Computed values

Crystal, Space group, Case, Functional, Result
InAlSb2, Pmn21, +0.75% biaxial strain in the (100) plane, PBEsol, distance from In to its farthest first-shell neighbor 2.833 Å; lattice strain Δd/d0 of the (100) planes -0.510 %
In2Si2O7, C2/m, -1% biaxial strain in the (001) plane, HSE06@PBE, theoretical energy gap 4.77 eV